Calculated properties

We ran r2SCAN+rVV10 on a (11-20)-oriented Ba1 Cu1 Ge1 Sr1 surface (R3m, no. 160) (slab thickness = 6.5 Å) and found that its calculated band gap is 0.0 eV. We ran PBEsol on C1 La1 Sc1 (Pmmn, no. 59) and found that its density of states within about 0.4 eV of the Fermi energy is 0.958 states/eV per atom. When the (001) surface of Zr3Au2Zn4 (C2/m) (21.0 Å film) is calculated with r2SCAN, the density of states within about 0.2 eV of the Fermi energy is 0.677 states/eV per atom. When Te at the Sb position in Ca3 N1 Sb1 (P6_3/mmc, no. 194) (sublattice concentration 1/6) is calculated with MACE-MPA-0 (machine-learned potential), the energy of substitution is -0.7 eV.